First-principles data

In experiments on CdO (Fm-3m), the mean surface energy is 0.5 J/m² (rough surface enthalpy from heat of dissolution of powder, heat of solution calorimetry). At the DFT (PBE) level, CdO(001) in Fm-3m (11.8-Å-thick slab) (remark: doubtful: it includes the strain energy of another functional's geometry) shows a surface energy σ of 0.45 J/m². According to PET-OMat-S (machine-learned potential), the (110) surface of SrAg2 in Imma (6.2 Å film) has a surface energy σ of 0.63 J/m². In experiments on W (Im-3m), the mean surface energy is 2.9 J/m² (crystal-vapour). According to DFT (r2SCAN), the (110) surface of W in Im-3m (6.7 Å film) (remark: doubtful: it includes the strain energy of another functional's geometry) has a surface energy σ of 3.64 J/m². At the PET-OMat-S (machine-learned potential) level, TaW₅(100) in P2/m (10.9-Å-thick slab) shows a surface energy σ of 3.64 J/m². At the DFT (PBEsol) level, SrPd₂Ge₂(100) in I4/mmm (8.7-Å-thick slab) shows a surface energy σ of 1.04 J/m². In the lab, Zn (P63/mmc) shows a mean surface energy of 0.83 J/m² (at melting point). According to DFT (LDA), hcp Zn(10-10) (9.0-Å-thick slab) (remark: doubtful: it includes the strain energy of another functional's geometry) has a surface energy σ of 1.48 J/m². According to PET-OMat-S (machine-learned potential), IrWO₅(010) in Amm2 (3.9-Å-thick slab) has a surface energy σ of 0.52 J/m². At the DFT (LDA) level, RuAg₂(111) in Fm-3m (7.2-Å-thick slab) (remark: doubtful: it includes the strain energy of another functional's geometry) shows a surface energy σ of 1.06 J/m².